First-principles data

clean GaAs(110), reaction SiH4(g) → SiH3* + H* (dissociative adsorption; SiH3 goes to the As atom and H to the Ga atom) at two bonded surface atoms (bare Ga and bare As), 1.35 nm² cell
functional: r2SCAN+rVV10
QTAIM (Bader) charge of the reacting As atom at the transition state: -0.82 e
QTAIM (Bader) charge of the reacting Ga atom at the transition state: 0.79 e
QTAIM (Bader) charge of the reacting Si atom at the transition state: 2.56 e
QTAIM (Bader) charge of the reacting H atom at the transition state: -0.56 e

otherwise clean Al0.5Ga0.5As(110), reaction CH3* + H* → CH4(g) (recombinative desorption) at two bonded surface atoms (Ga-CH3 and As-H), 1.36 nm² cell
functional: r2SCAN+rVV10
remark: one random arrangement of the alloy
QTAIM (Bader) charge of the reacting As atom at the transition state: -0.57 e
QTAIM (Bader) charge of the reacting Ga atom at the transition state: 0.87 e
QTAIM (Bader) charge of the reacting H atom at the transition state: 0.00 e
QTAIM (Bader) charge of the reacting C atom at the transition state: -0.39 e

amorphous Al2O3 with 7.2 OH per nm², reaction O-H* + AsH3 → O-AsH2* + H2, 1.11 nm² cell
functional: r2SCAN+rVV10
remark: one patch of a glass that a learned potential made; the slab has a lower form
partial charge of the reacting As atom at the transition state from Bader analysis: 1.10 e